Simulation summary

We ran r2SCAN+rVV10 on K2HgSiS4 [C2] and found that its nearest neighbours (Si–S) is 2.10 Å, its nearest neighbours (Hg–S) is 2.38 Å and its nearest neighbours (K–S) is 3.01 Å.
When monoclinic GaInAu₂ [C2/m] is calculated with DFT-r2SCAN, the nearest neighbours (Au–Ga) is 2.65 Å and the nearest neighbours (Au–In) is 2.85 Å.